InAlSb2 (No. 115), at T = 300 K by r2SCAN+rVV10 => median free path (heat carriers) 240 nm, median speed (heat carriers) 2.0 km/s, median lifetime (heat carriers) 110 ps
Ag2MgP2S6 (No. 15) by r2SCAN+rVV10 => mean phonon frequency (Ag) 78 cm-1, mean phonon frequency (Mg) 221 cm-1, mean phonon frequency (P) 405 cm-1, mean phonon frequency (S) 257 cm-1
LaCuHf2N4 (No. 63), at T = 600 K by r2SCAN meta-GGA => cubic forces at classical thermal displacements percent of harmonic 19, four phonon percent of heat carrying phonons scattering 17, tunnelling percent of conductivity 19
A-site-ordered spinel CuInCr4S8 by r2SCAN meta-GGA => computed least direct gap 1.15 eV
ScMo2O7F (No. 13) by r2SCAN meta-GGA => highest polar longitudinal frequency 999 cm-1
ZnGa2Te3S (P1) by r2SCAN+rVV10 and r2SCAN (remark: signs depend on the cell's orientation) => piezoelectric strain coefficient (d11) -1.3 pC/N, piezoelectric strain coefficient (d12) 0.6 pC/N, piezoelectric strain coefficient (d13) 0.3 pC/N, piezoelectric strain coefficient (d14) -1.6 pC/N, piezoelectric strain coefficient (d15) -2.6 pC/N, piezoelectric strain coefficient (d16) 0.1 pC/N
Ca3Fe2N4 (No. 44), at T = 300 K by r2SCAN meta-GGA => cubic forces at classical thermal displacements percent of harmonic 16, four phonon percent of heat carrying phonons scattering 13, tunnelling percent of conductivity 7
CuPtPS2 (No. 36), at T = 300 K by r2SCAN meta-GGA => frequency below which heat is carried in 100 nm grains (50%) 76 cm-1, frequency below which heat is carried in 100 nm grains (90%) 140 cm-1
double perovskite Ba2YTaO6 (No. 225) by r2SCAN meta-GGA => mean electronic permittivity 4.26
Rh2UO6 (P42/mnm) by r2SCAN meta-GGA => nearest neighbours (Rh–O) 2.01 Å, nearest neighbours (U–O) 2.08 Å
Ta5Ge3 (No. 140), at T = 600 K by r2SCAN meta-GGA (remark: metallic, and in good metals electrons carry most of the heat; by r2SCAN, their part is 22 W/(m K) at 300 K; the lattice part leaves out scattering by electrons, so may be too high) => lattice thermal conductivity (a) 4.8 W/(m K), lattice thermal conductivity (b) 4.8 W/(m K), lattice thermal conductivity (c) 3.8 W/(m K)
orthorhombic AgInS2, p-type carriers by HSE06 + spin-orbit coupling => Seebeck coefficient at 300 K (doping 1e+18 per cm³) 531 μV/K, Seebeck coefficient at 300 K (doping 1e+19 per cm³) 338 μV/K, Seebeck coefficient at 300 K (doping 1e+20 per cm³) 179 μV/K, Seebeck coefficient at 300 K (doping 1e+21 per cm³) 71 μV/K